First-principles data

Within r2SCAN meta-GGA, trigonal ordered Mg0.5Cd0.5S in #164 is found to have a calculated density of 4.351 g/cm^3, an average nearest-neighbour interatomic distance of 2.665 Å, a cell parameter a of 3.739 Å, a cell length c of 18.99 Å and a ⟨d⟩ from the S site to its 6 NNs of 2.677 Å.
Within DFT (PBEsol), tetragonal scandium tin oxide ScSnO in #129 is found to have a calculated density of 5.822 g/cm^3, an average nearest-neighbour interatomic distance of 2.391 Å, a cell parameter a of 3.745 Å, a cell length c of 7.307 Å and a ⟨d⟩ from the Sc site to its 4 NNs of 2.092 Å.
Within r2SCAN meta-GGA, tetragonal Zn2GeSnAs4 in #121 is found to have a calculated density of 5.411 g/cm^3, an average nearest-neighbour interatomic distance of 2.470 Å, a cell parameter a of 5.765 Å, a cell length c of 11.48 Å and a ⟨d⟩ from the Sn site to its 4 NNs of 2.638 Å.
cubic Rh-Ag compound Rh7Ag in #225 ((001) biaxial strain, ε = +1.2%) was studied in r2SCAN meta-GGA, where its calculated density equals 12.06 g/cm^3, its average nearest-neighbour interatomic distance equals 2.711 Å, its shortest center-to-vertex distance in the Rh coordination polyhedron equals 2.711 Å, its longest center-to-vertex distance in the Rh coordination polyhedron equals 2.744 Å and its strain perpendicular to the (001) plane equals -1.284 %.
monoclinic Sc-Au-Zn-In compound Sc8Au6ZnIn in #12 was studied in r2SCAN meta-GGA, where its calculated density equals 9.069 g/cm^3, its average nearest-neighbour interatomic distance equals 2.867 Å, its cell parameter a equals 16.00 Å, its lattice constant b equals 4.795 Å, its cell length c equals 8.341 Å and its conventional unit-cell parameter β equals 99.80 deg.
Within HSE06 hybrid DFT, orthorhombic cadmium mercury zinc sulfide CdHgZn2S4 in #40 is found to have a calculated density of 5.226 g/cm^3, an average nearest-neighbour interatomic distance of 2.397 Å, a cell parameter a of 8.021 Å, a lattice constant b of 8.045 Å and a cell length c of 11.27 Å.
orthorhombic Nb-Ni-Al compound Nb2Ni5Al in #47 was studied in r2SCAN meta-GGA, where its calculated density equals 8.205 g/cm^3, its average nearest-neighbour interatomic distance equals 2.522 Å, its cell parameter a equals 3.299 Å, its lattice constant b equals 3.937 Å, its cell length c equals 7.888 Å and its ⟨d⟩ from the Ni site to its 12 NNs equals 2.634 Å.
Within DFT (PBEsol), SrSn2 in C2/m is found to have a calculated density of 5.625 g/cm^3, an average nearest-neighbour interatomic distance of 3.048 Å, a cell parameter a of 7.862 Å, a lattice constant b of 4.592 Å, a cell length c of 5.315 Å and a conventional unit-cell parameter β of 90.47 deg.
monoclinic Ba2Au2Te2Se in #12 was studied in HSE06 hybrid DFT, where its calculated density equals 6.677 g/cm^3, its average nearest-neighbour interatomic distance equals 2.839 Å, its cell parameter a equals 15.26 Å, its lattice constant b equals 4.756 Å, its cell length c equals 7.069 Å and its conventional unit-cell parameter β equals 103.5 deg.
Within DFT (PBEsol), rhombohedral Ru-Al compound Ru5Al2 in #166 is found to have a calculated density of 9.730 g/cm^3, an average nearest-neighbour interatomic distance of 2.565 Å, a cell parameter a of 4.197 Å, a cell length c of 18.77 Å and a mean first-shell distance at the Ru site of 2.733 Å.
monoclinic C2H12Ga2N2 in #14 was studied in r²SCAN+D3(BJ), where its calculated density equals 2.001 g/cm^3, its average nearest-neighbour interatomic distance equals 1.227 Å, its cell parameter a equals 4.929 Å, its lattice constant b equals 7.084 Å and its ⟨d⟩ from the Ga site to its 2 NNs equals 1.571 Å.
Within DFT (PBEsol), orthorhombic Co-Zn-In-Al compound Co8ZnInAl6 in #69 is found to have a calculated density of 7.216 g/cm^3, an average nearest-neighbour interatomic distance of 2.445 Å, a cell parameter a of 5.706 Å, a lattice constant b of 8.110 Å, a cell length c of 16.18 Å and a ⟨d⟩ from the Zn site to its 8 NNs of 2.500 Å.
InCu5Sn2 in Pmm2 was studied in r2SCAN meta-GGA, where its calculated density equals 8.566 g/cm^3, its average nearest-neighbour interatomic distance equals 2.610 Å, its cell parameter a equals 4.231 Å, its lattice constant b equals 6.221 Å, its cell length c equals 4.935 Å and its ⟨d⟩ from the In site to its 12 NNs equals 3.025 Å.
Within r²SCAN+D3(BJ), Bi3InSe6 in R-3m (R-3m order with 17% unlike pairs) is found to have a calculated density of 7.181 g/cm^3, an average nearest-neighbour interatomic distance of 2.843 Å, a cell parameter a of 4.096 Å and a cell length c of 116.1 Å.
Within r2SCAN meta-GGA, GePbC in I-4m2 is found to have a calculated density of 8.105 g/cm^3, an average nearest-neighbour interatomic distance of 2.297 Å, a cell parameter a of 3.309 Å, a cell length c of 21.84 Å and a ⟨d⟩ from the Pb site to its 2 NNs of 2.314 Å.
Experimentally, MnPd2Sb (Fm-3m) has a = 6.419 Å (L21, 298 K). Within DFT (PBEsol), Heusler MnPd2Sb in #225 is found to have a calculated density of 10.03 g/cm^3, an average nearest-neighbour interatomic distance of 2.757 Å, a cell parameter a of 6.366 Å and a ⟨d⟩ from the Pd site to its 8 NNs of 2.757 Å.